Calculated properties

We ran DFT-r2SCAN on LaAu2 [P6/mmm] and found that its min. optical phonon freq. at Γ (imag. as negative) is 49.35 cm-1.

When monoclinic WMoS2Se2 [Pm, #6] is calculated with SevenNet-l3i5+D3(BJ) (machine-learned potential), the min. optical phonon freq. at Γ (imag. as negative) is 99.77 cm-1.

When rhombohedral TaNbMoP3 [R3, #146] is calculated with SevenNet-0 (machine-learned potential), the min. optical phonon freq. at Γ (imag. as negative) is 86.85 cm-1.

We ran SevenNet-l3i5 (machine-learned potential) on monoclinic thallium tellurite (Tl2TeO3) [C2/m, #12] and found that its min. optical phonon freq. at Γ (imag. as negative) is -66.54 cm-1.

We ran PET-OMAD-S (machine-learned potential) on In4Ga2Sb3As3 [Cm] and found that its min. optical phonon freq. at Γ (imag. as negative) is 35.31 cm-1.

When a freestanding sheet of antimony telluride (Sb2Te3) (both in-plane lattice constants changed by +1.5%) is calculated with MACE-MPA-0+D3(BJ) (machine-learned potential), the min. optical phonon freq. at Γ (imag. as negative) is 49.38 cm-1.

We ran PBE+D3(BJ) on MoSeTe [P-3m1] (-2.4% biaxial strain in the (0001) plane) and found that its min. optical phonon freq. at Γ (imag. as negative) is 31.69 cm-1.

We ran PET-MAD-S 1.6 (machine-learned potential) on trigonal InGaN2 [P3m1, #156] ((10-10) biaxial strain, ε = +1%) and found that its min. optical phonon freq. at Γ (imag. as negative) is 110.8 cm-1.

We ran PET-OMat-S (machine-learned potential) on monoclinic TlAlPAs [Cc, #9] and found that its min. optical phonon freq. at Γ (imag. as negative) is 45.43 cm-1.

We ran MACE-MPA-0 (machine-learned potential) on trigonal InAlN2 [P3m1, #156] (under uniaxial strain of +0.5% in the [0001] direction) and found that its min. optical phonon freq. at Γ (imag. as negative) is 139.5 cm-1.

When Ba2BiVO6 [P4/mmm] is calculated with CHGNet 0.3.0 (machine-learned potential), the min. optical phonon freq. at Γ (imag. as negative) is -261.2 cm-1.

We ran DFT-PBE on CuPt-ordered InGaSb2 and found that its min. optical phonon freq. at Γ (imag. as negative) is 36.96 cm-1.

When orthorhombic TiSnO4 [Pnc2, #30] (-2.4% strain along the [010] axis, no transverse cell relaxation) is calculated with DFT-PBE, the min. optical phonon freq. at Γ (imag. as negative) is 147.7 cm-1, the average high-frequency dielectric constant is 5.536 and the long-wavelength index of refraction (isotropic average) is 2.353.

When rhombohedral Cd2Hg2S3Se [R3m, #160] is calculated with Stillinger-Weber (force field), the min. optical phonon freq. at Γ (imag. as negative) is 41.39 cm-1.

We ran MACE-MPA-0+D3(BJ) (machine-learned potential) on In5AlN4P2 [Cm] and found that its min. optical phonon freq. at Γ (imag. as negative) is 52.20 cm-1.

When CaFCl [F-43m] is calculated with PET-OMAD-S (machine-learned potential), the min. optical phonon freq. at Γ (imag. as negative) is 122.1 cm-1.